First-principles data

1. Ti5AlPb2 [#140]: PET-MAD-S 1.6 (machine-learned potential) lowest optical phonon at the zone centre (negative if imaginary) 55.24 cm⁻¹
2. PbFCl-type CaHCl [P4/nmm], neutral Cl vacancy, 48-atom cell: r²SCAN+D4 net spin moment of the cell 1 μB, largest spin moment on one atom 0.030 μB
3. magnesium orthovanadate (Mg3V2O8) [#166], Ti-for-vanadium substitution (Ti_{V}), 1 in 4: TASK net spin moment of the cell 1 μB, largest spin moment on one atom 0.203 μB
4. LaAu9Zn3 [#2], neutral Au self-interstitial (Au_{i}), 26-atom cell: r²SCAN+SOC density of states within about 0.4 eV of the Fermi level 0.326 states/eV per atom
5. Al4P2AsSb [Amm2], neutral Al-on-Sb antisite, 32-atom cell: GGA-PBEsol (remark: doubtful) net spin moment of the cell 0.147 μB, largest spin moment on one atom 0.029 μB
6. AuCrTe2 [R-3m]: SevenNet-0 (machine-learned potential) volume 29.4 Å³/atom
7. Mg2CdZnS4 [#121], Hg-for-Cd substitution (Hg_{Cd}), 1 in 5: Hartree-Fock computed widest gap near the Fermi level 9.793 eV, computed gap between filled and empty levels 9.793 eV
8. cesium tetrafluoroantimonate(III) (CsSbF4) [#5], (100) facet, 11.3 Å film: r²SCAN surface energy 0.12 J/m2